## bilayer of PtSSe (Se-Pt-S from the bottom) on PtSSe (S-Pt-Se from the bottom) in AbC AcB stacking, registry given bottom first, anions in caps
rev-vdW-DF2 with spin-orbit coupling results
remark: not checked against measurements
mean electrostatic potential at the upper layer's atoms minus the lower's: 77.6 mV